Simulation summary

We ran DD-PBE0 on interstitial H in amorphous InGaZnO4 (cooled at 3 K/ps) (168-atom sample no. 6, Fermi level at the conduction band minimum, against ½H2) (remark: a learned potential made the glass; the activation energy is too high, to judge by measurements) and found that its formation energy of the most stable site plus percolation barrier for migration, charge +1 is 0.76 eV.